Computed values

HSE06 gives Ni2InSn2 (100) (Pmmn) (d_slab = 4.4 Å) (remark: doubtful: it includes the strain energy of another functional's geometry) a surface energy σ of 0.9 J m⁻².

BEEF-vdW predicts that Sc5SiS5 (100) (C2/m) (d_slab = 11.0 Å) has a DOS within ~0.2 eV of EF of 0.357 states/eV per atom.

r2SCAN gives a (100) film of Co3PtNi2 (slab thickness of about 11 Å, indexed in the ordered cell, Ni atoms nearest the surface replaced with Cu) a total magnetic moment per atom of 1.1 μB/atom.

PBEsol gives a (10-11) film of SrO (~15 Å thick, outermost O replaced by Se) a theoretical band gap Eg of 0.9 eV.

r2SCAN predicts that a substitutional Hg impurity at the Al site (HgAl) (3-fold site) in IrAl3 (P6_3/mmc) (x_Hg = 1.85%) has an a-axis lattice constant of 4.286 Å, a unit cell dimension c of 7.741 Å, an average of the 3 shortest interatomic distances from the doping site of 2.681 Å and a change in average atomic volume of 0.696 %.

r2SCAN+rVV10 predicts that Ru2Co3Al5 (P4/mmm) has a ΔEf of -0.6 eV per atom.

PET-MAD-S 1.6 (machine-learned potential) gives Ba4Si3Ge9 (Cm) a bulk modulus B0 of 25 GPa.

MACE-MPA-0 (machine-learned potential) gives V4SiSb2 (I4/mcm) a volume per atom of 16 A^3/atom.

HSE06 predicts that Pb substituting for In in Mg2RuIn (P63/mmc) (1 in 8) has a substitution energy E_sub of 0.3 eV.

r2SCAN+SOC gives V5GaAl2 (100) (I4/mmm) (d_slab = 7.3 Å) a DOS within ~0.2 eV of EF of 0.816 states/eV per atom.

LDA predicts that KB3H8 (Cmcm) has a theoretical largest spacing between adjacent energy levels near the Fermi level of 5.114 eV and a theoretical ε(lowest unoccupied) − ε(highest occupied) of 5.114 eV.

MS-PBEl gives MgLaYAg (P4mm) a theoretical band gap Eg of 0.0 eV.